ZrNiPdGa [F-43m, No. 216] by r2SCAN -> states at the Fermi level 0.72 per eV per atom